Computed values

OFR2 gives BaSbAs (P2$_{1}$/m, #11) (+1% uniaxial strain along [001]) a calculated energy band gap of 0.0 eV.
DFT (r2SCAN) gives BaLaPd$_{2}$P$_{2}$ (P$\bar{3}$m1, #164) (-2.4% biaxial strain in the (0001) plane) an average volume per atom of 22 Å3/atom.
hybrid DFT (HSE06) predicts that VSnO4 (Pmc21) has a magnetization M of 0.2 μB per atom.
PET-MAD-S 1.6 (machine-learned potential) predicts that ordered Cd$_{0.8}$Zn$_{0.2}$S (R3m, #160) has a c$_{44}$ of 14.42 GPa, a Voigt-Reuss-Hill Poisson ratio ν$_{VRH}$ of 0.374, a longitudinal sound velocity v$_{l}$ (polycrystalline) of 4.252 km s⁻¹, a transverse sound velocity v$_{t}$ of the polycrystalline aggregate of 1.906 km s⁻¹ and an elastic Debye temperature θ$_{D}$ of 221.4 K.
MACE-MPA-0 (machine-learned potential) predicts that CoAg$_{2}$ (I4/mmm, #139) has an enthalpy of formation of 0.3 eV per atom.
DFT (PBEsol) gives MnRhNiZn (Pmmm, #47) a density of 9.369 g/cm³, a ⟨d$_{NN}$⟩ of 2.530 Å, a cell parameter a of 3.055 Å, a unit cell dimension b of 4.033 Å, a c-axis lattice parameter of 4.055 Å and an average distance from the Zn site to its 12 nearest neighbors of 2.643 Å.
PET-OMat-S (machine-learned potential) gives Hf2TiAl3C2 (P3m1) a c$_{44}$ of 4.12 GPa and a Voigt-Reuss-Hill Poisson ratio ν$_{VRH}$ of 0.386.
MACE-MPA-0 (machine-learned potential) gives Fe$_{4}$Cu$_{3}$Pt$_{2}$ (Imm2, #44) a shear modulus (VRH average) of 56.59 GPa, a Hill-averaged Young's modulus of 152.4 GPa, a Voigt-Reuss-Hill Poisson ratio ν$_{VRH}$ of 0.347, a longitudinal sound velocity v$_{l}$ (polycrystalline) of 4.595 km s⁻¹, a transverse sound velocity v$_{t}$ of the polycrystalline aggregate of 2.226 km s⁻¹ and an elastic Debye temperature θ$_{D}$ of 316.8 K.